Relaxed structures from a DFT study of the gas-phase abstraction RhCl3 + GeH3 → RhCl2 + GeH3Cl

They can include metastable forms and fragments. Learned potentials proposed many of the starting structures.

The products' complex (3 Cl, 1 Ge, 3 H and 1 Rh atoms, doublet), relaxed in ωB97X-D3(BJ):
8
pbc="F F F"
Rh 0.298 -0.936 -0.479
Cl 2.482 -1.234 -0.4
Cl -0.14 -3.135 -0.664
Cl -1.998 -0.341 0.234
Ge -0.416 1.182 0.422
H 0.727 0.681 -0.739
H -0.004 1.342 1.879
H -0.948 2.441 -0.253

An intermediate (3 Cl, 1 Ge, 3 H and 1 Rh atoms, doublet), relaxed in ωB97X-D3(BJ):
8
pbc="F F F"
Rh -0.236 -0.947 1.954
Cl -0.175 -2.278 0.136
Cl -0.004 1.01 0.761
Cl -0.327 0.15 3.887
Ge 0.161 0.526 -1.405
H 1.426 -0.297 -1.58
H -1.152 -0.12 -1.815
H 0.308 1.956 -1.937

The reactants' complex (3 Cl, 1 Ge, 3 H and 1 Rh atoms, doublet), relaxed in ωB97X-D3(BJ):
8
pbc="F F F"
Rh -0.343 -0.536 -1.242
Cl 1.098 0.962 -1.847
Cl -2.276 0.53 -1.17
Cl 0.854 -2.337 -0.794
Ge 0.125 0.261 0.969
H -0.791 -0.64 1.804
H -0.271 1.733 1.03
H 1.606 0.027 1.249
